DFT results

oxygen interstitial (O_i) in a-InGaZnO4 quenched at a rate of 3 K/ps, at a site where it rests at charge 0 as a peroxide ion, with O bonded to Ga at 2.02 Å, In at 2.22 Å, and O bonded to In at 2.16 Å, In at 2.24 Å / HISS (remark: a learned potential made the glass; not checked against measurements, and a related check on crystals missed; a single hole may be bound too weakly; one site in one model) / effective correlation energy U: -0.41 eV
interstitial H near the interface of SiO2 on the polar faces of 4H-SiC, 4.1 Å into the amorphous SiO2 from interface 2, the C face, (000-1), of 4H-SiC against SiO2, bonded to 1 O at charge +1, bonded to 1 Si at charge -1 / DFT (r2SCAN) (remark: one site in one model; the same calculation in HSE06 missed its lab check) / effective correlation energy U (charge 0): -1.52 eV